Computed values

(010) O6 Ta2 Ti1 surface (P-1); r²SCAN; surface energy 1.3 J/m²